## Ru(0001) (clean surface), reaction [C9H15N2]* + Hf(NMe2)4 → NMe2* + [C9H15N2]Hf(NMe2)3* (Hf(NMe2)4 = tetrakis(dimethylamido)hafnium) at a full inhibitor layer of 1,3-diisopropylimidazol-2-ylidene (bound by IiPr → C9H15N2* + ½ H2; 1.9 per nm²), 1.57 nm² cell
r2SCAN+rVV10 results
remark: not checked against measurements; from a constrained structure, not a true saddle
transition-state energy referenced to the reactants at infinite separation: 3.38 eV
activation energy Ea referenced to the adsorbed state: 4.15 eV

## clean (100) surface of TiN, RuO4 adsorbed on a full inhibitor layer of butanoic acid (bound by nPrCOOH → C4H7O2* + ½ H2; 5.6 per nm²), less one molecule per cell,, 1.78 nm² cell
r2SCAN+rVV10 results
remark: not checked against measurements
adsorption energy for molecular (undissociated) adsorption, negative if favorable: -5.36 eV

## hydroxylated (-111) surface of monoclinic HfO2 with terminal and bridging OH coverages of 2.3 and 2.3 nm⁻², respectively, reaction O-H* + Ru(EtCp)2 → O-Ru(EtCp)* + EtCpH (Ru(EtCp)2 = bis(ethylcyclopentadienyl)ruthenium) at a full inhibitor layer of (dimethylamino)trimethylsilane (bound by SiMe3(NMe2) + H* → SiC3H9* + C2H7N; 3.1 per nm²), 1.31 nm² cell
ωB97M-V//r2SCAN+rVV10 results
remark: not checked against measurements; from a constrained structure, not a true saddle
transition-state energy referenced to the reactants at infinite separation: 5.81 eV
inhibitor-induced shift in transition-state energy (inhibited minus uninhibited surface, each at its best site): 4.53 eV

## W(110) (clean surface), reaction MoOF4 → MoF4* + O* at a full inhibitor layer of aniline (bound by aniline → C6H6N* + ½ H2; 2.7 per nm²), less one molecule per cell,, 1.48 nm² cell, gas at 10 Pa
transition-state theory on optB88-vdW//r2SCAN+rVV10 results
remark: not checked against measurements; from a constrained structure, not a true saddle; the product can fall back, so it assumes a further step that takes 1 s; with estimated vibrations
log10 of the net rate per site in s⁻¹ at 250 °C, ignoring competing reactions: 3.3
log10 of the net rate per site in s⁻¹ at 400 °C, ignoring competing reactions: 2.8
log10 of the net rate per site in s⁻¹ at 550 °C, ignoring competing reactions: 2.4

## OH-terminated amorphous SiO2 (4.1 OH nm⁻²), reaction O-[C6H15Si]* + HfCl4 → O-HfCl3* + [C6H15Si]Cl at a full inhibitor layer of (tert-butyl)(dimethylamino)dimethylsilane (bound by SiMe2(tBu)(NMe2) + H* → SiC6H15* + C2H7N; 2.1 per nm²), less one molecule per cell,, 1.45 nm² cell
rev-vdW-DF2//r2SCAN+rVV10 results
remark: not checked against measurements; one patch of a glass that a learned potential made; the slab has a lower form
transition-state energy referenced to the reactants at infinite separation: 1.15 eV
activation energy Ea referenced to the adsorbed state: 2.00 eV
reaction energy to the adsorbed products, relative to the separated reactants: -0.13 eV
ΔE_rxn (separated reactants → separated products): 0.25 eV